First-principles data

1. regular Si atom (as a self-trapping site) near the interface of La-doped HfO2/SiO2 on Si(001), a-HfO2 region, 0.3 Å from interface 3 (second interface of SiO2 with HfO2), 5-fold coordinated to O: HISS (remark: one site in one model; shallow levels aren't counted; a lower state of another sort isn't counted) stable charge across the gap of Si 0.00 e
2. O vacancy near the interface of a nitrogen-treated SiO2 layer on Si(001), site in the amorphous SiO2 film, 5.4 Å off interface 1, CN = 2 (Si): HISS (remark: one site in one model; shallow levels aren't counted) stable charge across the gap of Si 0.00 e
3. V_O–2H complex near the Si4O5N2/Si(001) interface, depth in a-Si4O5N2 = 1.5 Å, relative to interface 1: TASK (remark: one site in one model; shallow levels aren't counted) stable charge across the gap of Si 0.00 e
4. As in the Si dangling-bond site backed by two Si and one O, near the interface between HfO2 and Si(001), interface 2 (lower Si(001) face in contact with HfO2), 0.6 Å into the Si: r²SCAN (remark: one site in one model; shallow levels aren't counted) stable charge across the gap of Si 0.00 e